[DFT-PBEsol] ZrBr₂, ultrathin sheet: theoretical Eg^dir = 0.602 eV
[DFT (r2SCAN)] Mo₄S₃Se₂Te₃ in P3m1, trigonal (remark: doubtful: the gap is so narrow that the bands may be crossed or inverted): theoretical Eg^dir = 0.401 eV